{"compound": "Co2ZrSi2", "space_group": "I4/mmm", "method": "DFT (r2SCAN)", "volume [Å³ per atom]": 13}
{"compound": "ZrPd2", "space_group": "I4/mmm", "method": "r²SCAN+rVV10", "density [g/cm³]": 9.92, "energy above competing phases [meV/atom]": 16, "cohesive energy [eV/atom]": 5.74, "states at Fermi level [per eV per atom]": 0.57}
{"compound": "Ag2CdSiS4", "space_group": "Pna21", "method": "G0W0@r²SCAN", "complexity factor of the electrons by G0W0": 1, "electron mass by G0W0, in the lightest direction [mₑ]": 0.21, "electron mass by G0W0, in the heaviest direction [mₑ]": 0.23, "assured complexity factor of the electrons by G0W0": 1, "assured density-of-states mass of the electrons by G0W0 [mₑ]": 0.22}
{"compound": "MoTi3C3", "space_group": "Cmcm", "method": "phonons alone in r²SCAN, at 300 K", "mean free path of electrons at 300 K in r2SCAN [nm]": 6.2}
{"compound": "ordered CuGaSe1.5S0.5", "space_group": "C2", "system": "temperature: 300", "method": "Boltzmann equation in the hybrid HSE06", "mean lattice thermal conductivity at 300 K by the Boltzmann equation in HSE06 [W/(m K)]": 5.99, "lattice thermal conductivity in its worst direction at 300 K by the Boltzmann equation in HSE06 [W/(m K)]": 5.68, "ratio of the best direction's lattice thermal conductivity to the worst's at 300 K by the Boltzmann equation in HSE06": 1.14, "mean width of the phonons, as a share of their frequency, at 300 K by the Boltzmann equation in HSE06 [%]": 2.20, "share of the lattice thermal conductivity that is tunnelling between modes at 300 K by the Boltzmann equation in HSE06 [%]": 2.00}
{"compound": "MgBa2", "space_group": "I4/mmm", "method": "vdW-DF3-opt2", "density [g/cm³]": 3.53, "energy above competing phases [meV/atom]": 1, "states at Fermi level [per eV per atom]": 1.25}
{"compound": "BiInSr", "space_group": "P4/nmm", "method": "DFT (r2SCAN)", "formation energy [eV per atom]": -0.5}
{"compound": "PtLa2Si2(112) surface", "space_group": "C2/m", "method": "DFT (r2SCAN)", "surface energy [J/m²]": 1.0}
{"compound": "ZnAl4As4S", "space_group": "R3m", "method": "hybrid DFT (HSE06)", "calculated least direct gap [eV]": 2.30, "calculated band gap with spin-orbit coupling [eV]": 2.02}
{"compound": "AuSi(201) surface", "space_group": "Pnma", "method": "DFT (r2SCAN)", "surface energy [J/m²]": 0.7}
{"compound": "Al3Ru2", "space_group": "I4/mmm", "method": "DFT (r2SCAN)", "volume [Å³ per atom]": 14}
{"compound": "Al2SiSe(110) surface", "space_group": "I-42d", "method": "r²SCAN+rVV10", "ionization energy [eV]": 5.3}
{"compound": "NiNb3", "space_group": "Pm-3n", "method": "DFT (r2SCAN)", "bulk modulus [GPa]": 192}
{"compound": "TlGaO2", "space_group": "Ima2", "method": "r²SCANh, of the electrons alone, at long wavelengths", "birefringence": 0.158, "refractive index": 2.218}
{"compound": "Co6MnSi", "space_group": "Amm2", "method": "DFT (r2SCAN)", "density [g/cm³]": 8.14, "energy above competing phases [meV/atom]": 76, "cohesive energy [eV/atom]": 4.70, "states at Fermi level [per eV per atom]": 0.61}
{"compound": "CuPt-ordered Ga0.5Al0.5As", "space_group": "R3m", "method": "DFT (r2SCAN)", "density [g/cm³]": 4.48, "energy above competing phases [meV/atom]": 3, "cohesive energy [eV/atom]": 3.58}